Computed values

Calculations on Ga on Al's site next to Zn on Al's site in wurtzite AlN in P63mc (charge +1, spin 1, about Cs symmetry, nucleus: Ga with 4 N at 1.92 to 1.98 Å, part of the defect, 4.93 Å from the atom with the most spin) with PBEsol on HSE06 geometries yield a ⁶⁹Ga quadrupolar coupling constant CQ of 15.4 MHz and a site spin magnetisation (Voronoi-cell integration) of 0.004 electrons.
With r²SCAN, we obtain for F on O's site next to a vacancy of O in ZrSiO4 in I41/amd (charge +3) a partial charge q from Bader analysis of one O atom 3.2 Å away from the defect center, the higher in signed value of 2 types there of -1.48 e, an average Bader charge of 2 O atoms 3.3 Å from the defect center of -1.48 e, a q_Bader(O) for one atom 3.5 Å from the defect center of -1.48 e, an average Bader charge of 2 Si atoms 3.6 Å from the defect center of 3.18 e, a q_Bader(Zr) for one atom 3.7 Å from the defect center of 2.77 e and a q_Bader(Zr) for one atom 3.8 Å from the defect center of 2.72 e.
Calculations on the aqueous equilibrium [Ru(OH)4(H2O)2] + C6H8O7 ⇌ [Ru(C6H5O7)(OH)(H2O)2] + 3 H2O (ligand, in any protonation state: citrate) with ωB97M-V/C-PCM//B3LYP-D4 with no outer waters (remark: not checked against measurements, and ωB97M-V/SMD's mean absolute error on binding constants is 9.3 log units) yield a log10(Keq) at T = 25 °C of 15.2.
Calculations on the reaction Zn-O-H* + GaMe3 → Zn-O-GaMe2* + CH4 (next cycle's ligand exchange; following O-H* + ZnMe2 → O-ZnMe* + CH4 and then O-ZnMe* + H2O → O-Zn(OH)* + CH4; the grafted Zn is bonded to one O and one OH of the surface) on α-cristobalite SiO2(101) with a single-silanol density of 4.9 nm⁻² (1.63 nm² cell) with transition-state theory on r2SCAN+rVV10 (remark: this method missed its lab check on barriers; a higher saddle may lie on the way; a lower path may exist) yield a lg(k/s⁻¹) for passage over the barrier from the adsorbed state at 400 °C of 4.8.
Calculations on HCOOH* dissociation into HCO* and OH* on Rh(211) with 2.8 preadsorbed CH2CHCH2 per nm² (1.07 nm² cell) with optB88-vdW//rev-vdW-DF2 (remark: the same calculation in rev-vdW-DF2 missed its lab check on clean surfaces' barriers; the layer rearranges into a higher form than its reference, and a lower one may exist) yield an Ea from the adsorbed reactant of 0.50 eV and a transition-state destabilisation relative to the clean surface, both energies referenced to the gas (positive = less stable) of 0.23 eV.
With optB86b-vdW on r2SCAN geometries, we obtain for Sb on Ta's site in TaN in P-6m2 (remark: not checked against measurements) a solution energy of Sb relative to bulk Sb and bulk Ta of 5.70 eV.
Calculations on zinc blende AlN with Mg on 12.5% of the cation sites and Hf on 12.5% of the cation sites (stress-free, one quasi-random Al36Mg6Hf6N48 cell) with HSE06 on r2SCAN+rVV10 geometries (remark: not checked against measurements) yield a valence-band-edge shift from the wurtzite phase, referenced to the anions of 0.37 eV and a lowest unoccupied level relative to that of the wurtzite phase, aligned at the anions of -1.08 eV.
With LAK on r2SCAN geometries, we obtain for a Zn atom (bonded to 4 O; 2.46 Å from the defect) at interstitial H (charge -1; as a hydroxyl; nearest metals Zn at 2.4 Å, Zn at 2.5 Å, Zn at 2.6 Å, Zn at 2.7 Å and In at 2.8 Å) in amorphous In-Ga-Zn oxide (In:Ga:Zn = 1:1:2) (remark: such values missed their lab check; a learned potential made the glass; it may ionize in a larger cell; metals trap two of the electrons, and in HSE06 such forms are almost never as stable as charge +1) a zinc-67 quadrupolar coupling C_Q of -25.6 MHz.
Calculations on a Ga atom (bonded to 5 O; to 4 O without the defect; 3.90 Å from the defect) at an O vacancy holding one H (charge +1; as H on metal; the missing O was bonded to 2 Ga and 1 Zn; nearest metals Ga at 1.8 Å, Zn at 2.0 Å, Ga at 2.8 Å, Zn at 3.3 Å and Ga at 3.5 Å) in amorphous multicomponent oxide with In, Ga and Zn cations in a mole ratio of 1:3:2 with r²SCAN (remark: not checked against measurements; a learned potential made the glass; includes a lasting rearrangement of the glass; without the cell's charged background, about 0.2 eV higher per unit of positive charge; with the core hole its sign may differ) yield an initial-state ΔBE(Ga 1s) vs. the Ga mean in the defect-free film of 0.56 eV and an initial-state Ga 1s core-level shift (CLS) from the same atom's binding energy in the pristine structure of 0.34 eV.
With r2SCAN+rVV10//rev-vdW-DF2, we obtain for NO on Mo(110) precovered with 1.7 ethylbenzene molecules per nm² (1.75 nm² cell, PhEt: ethylbenzene) (remark: the same calculation in rev-vdW-DF2 missed its lab check on clean surfaces; the search may have missed a lower arrangement of the layer) an Ead (negative = bound) of -4.09 eV.
With LC-ωPBE-D3(BJ)/SMD//B3LYP-D4, we obtain for the Ge-Si hydrolysis step in acidic wet etching of SiGe (modeled by the GeH(SiH3)2-SiH3 cluster) with aqueous H3O⁺ (3 further explicit waters, etchant at 1 mol/L, an alternative to the lowest path found, dissociative path) (remark: this method missed its lab check; rough, as a constrained structure stands in for a saddle; ωB97M-V's barriers for Ge and SiGe are far above those from measured etch rates) a largest free energy barrier at 25 °C measured from the reactants or any preceding minimum of 213.9 kJ/mol.
Calculations on the reaction dmap* → CH3N(CH3)CH2C(CH3)O* + H* on Al-terminated NiAl(100) (dmap: 1-dimethylamino-2-propoxide) with harmonic transition-state theory on RPBE//rev-vdW-DF2 (remark: the barrier may be too low, as DFT didn't follow the whole path) yield a lg(k_fwd/s⁻¹) at 200 °C of 5.0, a lg(k_fwd/s⁻¹) at 300 °C of 6.4, a lg(k_fwd/s⁻¹) at 400 °C of 7.4 and a log10 kb (s⁻¹ per site, unit coverages) at 300 °C of 3.8.